formula & system & functional & remark & decades of uptake selectivity, W$_2$N(001) over HfO$_2$, at 150 °C & decades of uptake selectivity, W$_2$N(001) over HfO$_2$, at 250 °C & decades of uptake selectivity, W$_2$N(001) over HfO$_2$, at 350 °C \\
\hline
bare tetragonal W2N(001), of the β-Mo2N type versus amorphous HfO2 with 6.7 OH per nm² & initial uptake of tetrakis(dimethylamido)hafnium with no inhibitor, precursor at 10 Pa & transition-state theory on optB88-vdW//r2SCAN+rVV10 (no better than guessing on published processes) & r2SCAN+rVV10 missed its lab check on sticking probabilities; first steps on ideal surfaces, not a film's selectivity; one patch of a glass that a learned potential made; the slab has a lower form; this approach missed its lab check on selectivity; uptake on W2N(001) may be too high & 0.0 & 0.0 & 0.0 \\